DFT results

Sr2YAsO6 (R-3), Ge at the As position, 1 of 4 replaced; DFT-PBEsol; computed widest gap near the Fermi level 3.803 eV; computed gap between filled and empty levels 0.000 eV
AgAlSnSe4 (I-4), P at the Se position, 1 of 20 replaced; optPBE-vdW (remark: doubtful); computed widest gap near the Fermi level 0.518 eV; vs experiment: undoped AgAlSnSe4 (tetragonal): band gap 1.85 eV
Cd2Zn5S6Te (R3m), neutral Cu interstitial, 42-atom host supercell; r2SCAN+D3(BJ); computed widest gap near the Fermi level 0.917 eV; computed gap between filled and empty levels 0.000 eV
Y2ZrO5 (C2/c), neutral Y interstitial, 32-atom host supercell; r2SCAN+D3(BJ)-ATM; computed widest gap near the Fermi level 3.519 eV; computed gap between filled and empty levels 0.293 eV